Formula	System	Theory	Remark	ΔE_des of the etch product [eV]
GaF₃(011̄2), fivefold site	reaction Ga(OH)2* + F* → Ga vacancy + GaF(OH)2(g) at a top Ga atom (originally bonded to 5 F), 2.01 nm² surface cell	r²SCAN+rVV10	not checked against measurements	5.45
fluorinated α-Al₂O₃ (0001) surface with an F coverage of 10.2 nm⁻²	reaction Al(NH2)3* → Al vacancy + Al(NH2)3(g) at a top Al atom (originally bonded to 3 F and 3 O), surface: rebuilt, cell area: 1.37 nm²	r²SCAN+rVV10	not checked against measurements; the surface has many rebuilt forms, and lower ones may exist	6.68